DFT results

Q: What does TM give for Co7Pd (space group P-6m2)?
A: The density of states within about 0.2 eV of the Fermi level is 0.832 states/eV per atom, the spin polarisation near the Fermi level is -64.29 % and the largest spin moment on one atom is 1.720 μB.

Q: What does HSE06+D3 give for As2SO2 (space group P1) (P1 order with 56% unlike pairs)?
A: The density is 3.335 g/cm³, the mean distance to the nearest neighbour is 1.878 Å, the lattice constant a is 5.088 Å, the lattice constant b is 6.423 Å and the lattice constant c is 6.648 Å.

Task: estimate the GGA-PBEsol result for Sr4MgZnSb4 (space group Cm, No. 8) (ε_biax = -1.5% in the (001) plane).
Answer: hole mass (harmonic mean over directions) 0.248 m_e, energy relative to the unstrained cell 2.966 meV/atom and mean in-plane stress, positive in tension -0.972 GPa

Q: What does G0W0+BSE give for Ba3SnO5 (space group P-43m, No. 215)?
A: The refractive index at 589 nm with excitons is 1.977.

Task: estimate the PET-OMat-S (machine-learned potential) result for PbTi3O7 (space group P2_1/m, No. 11) (uniaxial [010] strain of +3%).
Answer: volume 12.7 Å³/atom

Task: estimate the rev-vdW-DF2 result for BiSb5Se6Te3 (space group P3m1, No. 156).
Answer: volume 29.2 Å³/atom

Q: What does GGA-PBEsol give for Mn2FeCo (space group Imm2, No. 44)?
A: The elastic Debye temperature is 523.4 K.

Task: estimate the BEEF-vdW result for NbRuFeIn (space group F-43m, No. 216) (ε_biax = +3% in the (001) plane).
Answer: computed band gap 0.00 eV